Calculated properties

Cs₂CaCd₂S₄ (C2/m) was studied in r²SCAN+D3(BJ), where its hole effective mass (harmonic mean over directions) equals 0.904 m0.

A neutral Cu monovacancy in Cu₂In (Fd3̄m) (in the indium-rich limit, using a cell of 24 atoms) was studied in PET-MAD-S 1.6 (machine-learned potential), where its ΔEf equals 0.68 eV.

Mo₅Ir₄Rh (P4/mmm) was studied in r2SCAN, where its atomic volume equals 14.7 Å3/atom.

Within HSE06, a neutral Al vacancy (next to 9 Al, 1 Ru and 2 Y) in YRuAl11 (P-1) (26-atom cell) is found to have a density of states N(E) averaged over approximately EF ± 0.4 eV of 0.329 states/eV per atom.

A freestanding sheet of PH₄I (P4/nmm) (1 ML) was studied in HSE06+D3, where its calculated lowest direct band-gap energy E_dir equals 4.875 eV.

Within r2SCAN, FeTi₂Si₂ (C2/m) is found to have a lattice constant a of 9.313 Å, a cell parameter along the b axis of 3.771 Å and a cell length c of 8.913 Å.

Within MACE-MPA-0 (machine-learned potential), MgAl₂HfO₆ (R3) is found to have a formation energy from the elements of -3.20 eV/atom.

Within r2SCAN, the (101̄0) face of Sn₃Sb₂Se₆ (P3̄1m) (film 12.1 angstroms in thickness) (remark: doubtful: the cell's symmetry or starting geometry may have kept it from a lower structure) is found to have a work function of 4.78 eV.